Formula  Case  Theory  Remark  Gibbs free energy change on adsorption (harmonic) at 200 °C and 10 Pa [eV]  Gibbs free energy change on adsorption (harmonic) at 300 °C and 10 Pa [eV]  Gibbs free energy change on adsorption (harmonic) at 400 °C and 10 Pa [eV]
PF3 adsorbed on the Al/Ir-terminated IrAl(110) surface  -  RPBE//rev-vdW-DF2  the same calculation in rev-vdW-DF2 missed its lab check on binding energies  -0.14  0.12  0.37
CH2CNH(ads) on RuAl(100) with Al termination  -  RPBE//rev-vdW-DF2  the same calculation in rev-vdW-DF2 missed its lab check on binding energies  -0.35  -0.06  0.22
adsorbed CH3NH2 on Co(0001)  -  optB88-vdW//rev-vdW-DF2  the same calculation in rev-vdW-DF2 missed its lab check on binding energies  0.16  0.40  0.65
adsorbed CH3NCH2 on W(110)  -  optB88-vdW//rev-vdW-DF2  the same calculation in rev-vdW-DF2 missed its lab check on binding energies  -1.39  -1.11  -0.84
AlBr(ads) on Al3Ti(110) with Al termination  -  r²SCAN+rVV10//rev-vdW-DF2  the same calculation in rev-vdW-DF2 missed its lab check on binding energies  -1.36  -1.12  -0.88
CO adsorbed on Si-terminated IrSi(011) (axes b < a < c)  -  r²SCAN+rVV10//rev-vdW-DF2  the same calculation in rev-vdW-DF2 missed its lab check on binding energies  -0.42  -0.18  0.05
CoCp(CO)2 adsorbed on Co/Si-terminated CoSi2(110)  -  r²SCAN+rVV10//rev-vdW-DF2  the same calculation in rev-vdW-DF2 missed its lab check on binding energies  -0.72  -0.43  -0.15
Rh(EtCp)(CO)2 adsorbed on Rh(111)  -  r²SCAN+rVV10//rev-vdW-DF2  the same calculation in rev-vdW-DF2 missed its lab check on binding energies; the slab's lower magnetic state isn't used  -2.43  -2.13  -1.84
tmeda adsorbed on Al/Ni-terminated NiAl(110)  tmeda: tetramethylethylenediamine  optB88-vdW//rev-vdW-DF2  the same calculation in rev-vdW-DF2 missed its lab check on binding energies  -0.07  0.23  0.53
adsorbed CH4 on β-phase Mo2N(001) with a mixed Mo–N termination  -  rev-vdW-DF2  this method missed its lab check on binding energies  0.68  0.85  1.02
Al(C2H5)I2 adsorbed on Al/Sc-terminated Al3Sc(111)  -  r²SCAN+rVV10//rev-vdW-DF2  the same calculation in rev-vdW-DF2 missed its lab check on binding energies; some starts fell apart, so it may be short-lived  -1.01  -0.73  -0.46
adsorbed SiCl2 on Ni(111)  -  r²SCAN+rVV10//rev-vdW-DF2  the same calculation in rev-vdW-DF2 missed its lab check on binding energies  -2.03  -1.78  -1.53
SiH4 adsorbed on Ru(10-11)  -  optB88-vdW//rev-vdW-DF2  the same calculation in rev-vdW-DF2 missed its lab check on binding energies; some starts fell apart, so it may be short-lived  -1.11  -0.90  -0.70
adsorbed SiBr2 on Mo(111)  -  RPBE//rev-vdW-DF2  the same calculation in rev-vdW-DF2 missed its lab check on binding energies  -1.54  -1.28  -1.02
SiFI3 adsorbed on Si-terminated PtSi(011) (axes b < a < c)  -  optB88-vdW//rev-vdW-DF2  the same calculation in rev-vdW-DF2 missed its lab check on binding energies; a pose with a barely broken bond is lower; some starts fell apart, so it may be short-lived  0.58  0.85  1.11
SiClF3 adsorbed on Si-terminated ZrSi2(021) (axes c < a < b)  -  optB88-vdW//rev-vdW-DF2  the same calculation in rev-vdW-DF2 missed its lab check on binding energies  0.83  1.05  1.28
MoF3 adsorbed on Si-terminated Mo5Si3(110)  -  r²SCAN+rVV10//rev-vdW-DF2  the same calculation in rev-vdW-DF2 missed its lab check on binding energies  -1.89  -1.59  -1.31
SiClF3 adsorbed on the Ni/Si-terminated NiSi(111) surface  -  optB88-vdW//rev-vdW-DF2  the same calculation in rev-vdW-DF2 missed its lab check on binding energies  0.79  1.01  1.24
SiClF3 on Ni-terminated δ-Ni2Si(100), axes b < a < c  -  rev-vdW-DF2  this method missed its lab check on binding energies  0.70  0.94  1.17
CH3NCH2 adsorbed on the Si/Ti-terminated Ti5Si3(0001) surface  -  r²SCAN+rVV10//rev-vdW-DF2  the same calculation in rev-vdW-DF2 missed its lab check on binding energies; run without spin, with rev-vdW-DF2's change with spin added; the program warned about an electronic state  -1.71  -1.43  -1.15
NiCp(NO) adsorbed on Si-terminated NiSi2(111)  -  r²SCAN+rVV10//rev-vdW-DF2  the same calculation in rev-vdW-DF2 missed its lab check on binding energies  -0.53  -0.25  0.01
AlH(CH3)2 adsorbed on Al-terminated γ-TiAl(110)  -  optB88-vdW//rev-vdW-DF2  the same calculation in rev-vdW-DF2 missed its lab check on binding energies  -0.14  0.13  0.40
adsorbed AlH2Cl on Ir(111)  -  RPBE//rev-vdW-DF2  the same calculation in rev-vdW-DF2 missed its lab check on binding energies; a bond is so stretched that an adsorbate may be little more than its pieces  -2.17  -1.92  -1.67
HN(CH3)2 surface species on an MoSi2(112) slab (tetragonal, Si-terminated)  -  rev-vdW-DF2  this method missed its lab check on binding energies  -0.10  0.15  0.40
SiCl3OH surface species on an WSi2(112) slab (tetragonal, Si-terminated)  -  rev-vdW-DF2  this method missed its lab check on binding energies  0.74  1.00  1.25
adsorbed F atom on Cu(111)  -  optB88-vdW//rev-vdW-DF2  the same calculation in rev-vdW-DF2 missed its lab check on binding energies  -3.05  -2.84  -2.63
Al(Me-amd)(CH3)2 adsorbed on Al-terminated θ-CuAl2(001)  Me-amd: N,N'-dimethylacetamidinate  r²SCAN+rVV10//rev-vdW-DF2  the same calculation in rev-vdW-DF2 missed its lab check on binding energies; some starts fell apart, so it may be short-lived  -0.27  0.08  0.44
NO(ads) on NbSi2(10-12) with Si termination  -  optB88-vdW//rev-vdW-DF2  the same calculation in rev-vdW-DF2 missed its lab check on binding energies; the surface itself rearranges; some starts fell apart, so it may be short-lived  -1.62  -1.36  -1.11
HN(CH3)2 adsorbed on the Co/Si-terminated CoSi(100) surface  -  rev-vdW-DF2  this method missed its lab check on binding energies  -0.15  0.10  0.36
SiHBr3–TiSi2(131) adsorption system (Strukturbericht C54 substrate, Si/Ti termination, Miller indices in the a < b < c setting)  -  rev-vdW-DF2  this method missed its lab check on binding energies; some starts fell apart, so it may be short-lived  0.02  0.27  0.52
TiF4 adsorbed on N/Ti-terminated TiN(100)  -  rev-vdW-DF2  this method missed its lab check on binding energies  -1.65  -1.38  -1.10
RuH2(PF3)4 on Ru/Si-terminated RuSi(110) (CsCl prototype)  -  optB88-vdW//rev-vdW-DF2  the same calculation in rev-vdW-DF2 missed its lab check on binding energies  0.50  0.80  1.10